Simulation summary

| Compound | Symmetry | Case | Functional | Result |
|---|---|---|---|---|
| intermetallic HfTi3 (110) surface | P4/mmm | 6.4 Å film | LDA | DOS within ~0.2 eV of E_F 2.109 states/eV per atom |
| HfSiO4 | Cmmm | (010) surface, 9.8 Å film | PBEsol | IP 6.83 eV |
| GeSb2Se4 | R3m | neutral Se vacancy (next to 6 Sb), 28-atom cell | rev-vdW-DF2 | theoretical E_LUMO − E_HOMO 0.042 eV |
| AlBN2 (010) surface | Pmc2_1 | 10.0 Å film | MACE-MPA-0 (machine-learned potential) | γ_surf 2.26 J m⁻² |